First-principles data

[SevenNet-l3i5+D3(BJ) (machine-learned potential)] ordered In0.5Ga0.5Se (space group No. 6), freestanding sheet, number of layers: 1: cleavage energy = 0.29 J/m2
[PBE+D3(BJ)] In4TeSe2S (space group No. 156), phosphorus atom occupying a sulfur lattice site (PS), site fraction 1/4: lattice constant a = 4.083 Å, lattice constant c = 16.69 Å, mean distance from the doped site to its 3 nearest neighbours = 2.544 Å, change in volume per atom = -0.472 %
[WC] A15 niobium-germanium, neutral hydrogen interstitial (H_i), 32-atom supercell (remark: doubtful): density of states within about 0.4 eV of the Fermi level = 0.939 states/eV per atom
[PBEsol] Ce2O3 (cerous oxide), (0001) slab, ca. 12 Å thick, outermost oxygen exchanged for sulfur: spin polarisation near the Fermi level = 72.08 %, largest spin moment on one atom = 0.855 μB
[PBEsol] MgCd2Te3 (space group Imm2): lattice constant a = 4.592 Å, lattice constant b = 13.73 Å, lattice constant c = 6.458 Å, density = 5.154 g/cm³, mean distance to the nearest neighbour = 2.794 Å, shortest distance between two atoms = 2.784 Å
[PBEsol] Bi (bismuth), (0001) slab, thickness: approx. 8 Å: density of states within about 0.2 eV of the Fermi level = 0.127 states/eV per atom
[r2SCAN] MoN (molybdenum mononitride) (space group No. 194), neutral vacancy on the nitrogen sublattice (VN), molybdenum-rich, 32 atoms/cell: defect formation energy = 0.56 eV
[PBEsol] ScGe2NbTe8 (space group Cm): lattice constant a = 16.00 Å, lattice constant b = 3.852 Å, lattice constant c = 10.83 Å, density = 6.491 g/cm³, mean distance to the nearest neighbour = 2.723 Å, β of the conventional cell = 90.01 °
[HSE06@PBE] SnGe2Te3 (010) (space group No. 8), thickness t = 6.5 Å: electron affinity = 4.18 eV
[PBEsol] HfMoO5 (space group No. 6): volume = 13.5 Å³/atom
[r2SCAN] W2Mo3Si3 (space group C2/c), Bi substituting for Si (next to 4 Mo, 2 Si and 4 W), 1 in 12: substitution energy = 5.89 eV
[PBE+D3(BJ)] LaAgZnAs2 (space group P3m1), (11-20) surface, 6.4 Å film: electron affinity = 3.45 eV